InSb [Pa-3], (001) surface, 7.9 Å film; DFT-r2SCAN; surface energy: 0.33 J/m²